Calculated properties

| compound | space group | functional | hole mass (harmonic mean over directions) [m_e] |
|---|---|---|---|
| GaAlO3 | Cm, #8 | PBE | 4.103 |